At the r2SCAN level, LiAlSi2O6 in #4 shows a magnetic moment per atom of 0.00 μB per atom.
At the PBEsol level, Ca4TiN4 in #2 shows a magnetic moment per atom of 0.00 μB per atom.
At the r2SCAN level, PtGe2O6 in #162 shows a magnetic moment per atom of 0.00 μB per atom.
According to r2SCAN, CsNa2As in #225 has a magnetic moment per atom of 0.00 μB per atom.
According to optB86b-vdW, Ca3Cu2O4Cl2 in I4/mmm has a magnetic moment per atom of 0.00 μB per atom.
According to r2SCAN, LiAl(SeO3)2 in #143 has a magnetic moment per atom of 0.00 μB per atom.
According to r2SCAN, ZrCuSiP in #129 has a magnetic moment per atom of 0.00 μB per atom.
According to r2SCAN, LaNi2Sb2 in #129 has a magnetic moment per atom of 0.00 μB per atom.
According to r2SCAN, CaSc2NiC4 in #71 has a magnetic moment per atom of 0.11 μB per atom.
At the PBEsol level, CuGe2P2 in #82 shows a magnetic moment per atom of 0.00 μB per atom.
According to rev-vdW-DF2, Pt2Al3 in #164 has a magnetic moment per atom of 0.00 μB per atom.
At the r²SCAN+rVV10 level, KSb in #77 shows a magnetic moment per atom of 0.00 μB per atom.